Simulation summary

| Crystal | Space group | Case | Theory | Remark | Result |
|---|---|---|---|---|---|
| reaction cyclo[C(CH)CHCHCHCH]* → cyclo[CCHCHCHCH]* + CH* on Ni-terminated δ-Ni2Si(100) (axes b < a < c) | - | - | harmonic transition-state theory on r2SCAN+rVV10//rev-vdW-DF2 | the same calculation in rev-vdW-DF2 missed its lab check on barriers | decadic logarithm of the forward rate coefficient in s⁻¹ at 200 °C -8.8; decadic logarithm of the forward rate coefficient in s⁻¹ at 300 °C -5.0; decadic logarithm of the forward rate coefficient in s⁻¹ at 400 °C -2.3; log₁₀(k_−1/s⁻¹), reverse step, per site with θ = 1 for each reacting adsorbate, T = 300 °C 2.3 |
| unsupported (111) nanosheet comprising 2 cationic layers of orthorhombic Pca21-ZrO2 | - | polar c axis, 46 Å² surface cell with 4 H2O adsorbed per face and 1 H⁺ moved from the P+ face to the P− face | r2SCAN+rVV10 | not checked against measurements | avg. cation Bader charge, cation layer no. 1 from positive polar face 2.68 e; avg. cation Bader charge, cation layer no. 2 from positive polar face 2.68 e |
| Ge–Si bond scission in GeH2(SiH3)-SiH3, a molecular model of SiGe, via acidic hydrolysis with H3O⁺ in water | - | adduct-free direct pathway, 1 M etchant, 3 added explicit waters | LC-ωPBE-D3(BJ)/SMD//B3LYP-D4 | this method missed its lab check; the change with temperature is unreliable; ωB97M-V's barriers for Ge and SiGe are far above those from measured etch rates | log10 of the per-bond transition state theory rate in s⁻¹ at 80 °C in 1 M etchant -19.8; log10 of the per-bond transition state theory rate in s⁻¹ at 160 °C in 1 M etchant -15.4 |
| oxygen vacancy (V_O) close to the interface between amorphous SiO2 and amorphous InGaZnO4 (model 2) | - | 1.3 Å into the amorphous InGaZnO4 from interface 2, total charge 0, reaction: the O vacancy + H2 → 2 H on its cations | r2SCAN meta-GGA | one path at one site in one model; an end point may not be fully relaxed; more than one step, with one saddle converged; not checked against measurements | E_TS relative to neutral site + H2(g) 1.63 eV |
| gaseous IrHF3 | - | name: trifluorohydridoiridium | r2SCAN-D4//ωB97X-D3(BJ) | not checked against measurements | vertical ionization energy 10.46 eV; IE_ad 9.97 eV; vertical electron affinity (VEA) 2.09 eV; adiabatic electron affinity (EA_a) 3.61 eV; vertical photodetachment energy of the anion 4.01 eV |
| AlN (wurtzite), Ca content 16.7% and Si content 16.7% of cation sites | - | (0001) film, ε_xx = ε_yy = +3%, single SQS cell (Al32Ca8Si8N48) | r2SCAN+rVV10 | not checked against measurements | a-axis lattice parameter 3.276 Å; unit-cell dimension along the c axis 4.970 Å |
| amorphous In-Ga-Zn oxide (In:Ga:Zn = 2:3:1) | - | O atom (bonded to 1 In and 2 Ga; to 1 In, 2 Ga and 1 Zn without the defect; 3.48 Å from the defect) at interstitial H (charge +1; as a hydroxyl; nearest metals Ga at 2.4 Å, Ga at 2.5 Å, Ga at 2.8 Å, Ga at 2.8 Å and In at 3.2 Å) | r2SCAN meta-GGA | such values missed their lab check; a learned potential made the glass | nuclear quadrupole coupling constant C_Q of ¹⁷O -3.62 MHz; electric field gradient asymmetry parameter 0.75 |
| interstitial O at the (112)[1-10] symmetric tilt grain boundary in C11b MoSi2 | - | 4.89 solute atoms per nm² | LAK + Landauer transport | the same calculation in r2SCAN missed its lab check on pure metals' clean boundaries; may not be converged; sensitive to the cell, as the crystal has few channels | increase in resistance-area product over the clean boundary -5.7 fΩ m²; areal resistance 10.7 fΩ m²; electron reflection coefficient R (mean) 55.5 %; conductance per area from the Landauer formula 0.05186 ×10¹⁵ S/m² |
| am-InGaZnO4 | - | In atom (bonded to 6 O; 3.86 Å from the defect) at an O vacancy (charge 0; the missing O was bonded to 1 In and 3 Ga; nearest metals Ga at 1.8 Å, Ga at 2.3 Å, Ga at 2.3 Å, In at 2.4 Å and Ga at 3.6 Å) | r2SCAN meta-GGA | such values missed their lab check, which had only other elements; a learned potential made the glass; it may ionize in a larger cell | C_Q(¹¹⁵In) -209 MHz; electric field gradient asymmetry parameter 0.21 |
| SrAuSi3 | I4mm | r2SCAN structure | LAK | - | mean Fermi velocity v_F 9.91 ×10⁵ m/s |
| Cu (copper) | Fm-3m | Cu-site Ta at the energy barrier top for 1/2[1-10] shear on (110) | PBEsol on r2SCAN geometries | not checked against measurements; the reference site may not be converged | ΔE_seg (site adjacent to the fault plane, nearest position, negative = segregation favored) 0.012 eV; segregation energy at the lowest-energy site near the fault (negative = bound) -0.172 eV |
| the reaction Sc(CH3)Cl2* + H* → ScCl2* + CH4* on Al/Sc-terminated Al3Sc(111) | - | - | harmonic transition-state theory on r2SCAN+rVV10//rev-vdW-DF2 | the same calculation in rev-vdW-DF2 missed its lab check on barriers; the saddle is only one stage's, and another may be higher; DFT didn't follow the whole path | log10 of the forward rate coefficient in s⁻¹ per surface site at 200 °C, for unit coverages of the reactants 4.5; log10 of the forward rate coefficient in s⁻¹ per surface site at 300 °C, for unit coverages of the reactants 6.1; log10 of the forward rate coefficient in s⁻¹ per surface site at 400 °C, for unit coverages of the reactants 7.2; log₁₀(k_−1/s⁻¹), reverse step, per site with θ = 1 for each reacting adsorbate, T = 300 °C 6.0 |